First-principles data

* NbWGe2Si2 in Cm, #8: DFT-r2SCAN D(E) averaged from about 0.2 eV below to about 0.2 eV above E_F 0.255 states/eV per atom, free-carrier plasma energy averaged over all directions 4.188 eV, (ρλ)_avg over directions 18.19 10⁻¹⁶ Ω m²
* Hf3SnO8 in I-42m, +3.6% biaxial strain in the (001) plane: HSE06+BSE 589 nm refractive index with excitonic contributions included 2.230
* Sc2RbBr7 in Cmmm, #65: PET-MAD-S 1.6 (machine-learned potential) Hill-averaged shear modulus G_H 15.71 GPa, VRH-averaged elastic modulus E 40.54 GPa, Poisson's ratio (Hill) 0.290, polycrystalline longitudinal sound velocity 3.721 km s⁻¹, v_t (polycrystal) 2.022 km s⁻¹, θ_D from elastic constants 212.1 K
* SnZnAu2Te4 in I-4, #82, lattice fixed to that of Au2ZnGeTe4: PET-OMAD-S (machine-learned potential) (remark: without LO-TO splitting) top zone-centre optical mode 196 cm^-1